DFT results

Q: What does HSE06 on r2SCAN geometries give for Mn on In's site at the In core of the perfect 60° dislocation in InP in F-43m (Burgers vector 1/2⟨110⟩, line along ⟨110⟩, glide plane (111), core structure: glide set, with a 5/7 ring and a single period, one defect per 16.7 Å of line) (remark: not checked against measurements)?
A: The most stable charge state (at the core, Fermi level at mid-gap) is -1 e, the most stable charge state (in the bulk, Fermi level at mid-gap) is -1 e and the transition level above the bulk valence band (0/-1, in the bulk) is 0.11 eV.

Task: estimate the HSE06 on r2SCAN geometries result for Fe on Si's site at the Si core of the basal 90° Shockley partial in SiC in P63mc (4H polytype, Burgers vector 1/3⟨1-100⟩, line along ⟨11-20⟩, glide plane (0001), core structure: glide set, with the double-period reconstruction, one defect per 12.3 Å of line) (remark: not checked against measurements).
Answer: most stable charge state (at the core, Fermi level at mid-gap) 0.00 e, most stable charge state (in the bulk, Fermi level at mid-gap) -1 e, transition level above the bulk valence band (+2/+1, at the core) 0.75 eV, transition level above the bulk valence band (+1/0, at the core) 0.82 eV, transition level above the bulk valence band (0/-1, at the core) 1.95 eV and transition level above the bulk valence band (-1/-2, at the core) 2.66 eV